{"formula": "Al3As2Ga3P4", "sg": "Cm, monoclinic", "case": "superlattice with a 1 + 1 repeat", "xc": "DFT (PBEsol)", "Ga–neighbour distance averaged over the 4 closest atoms [angstrom]": 2.395, "Al–neighbour distance averaged over the 4 closest atoms [angstrom]": 2.392}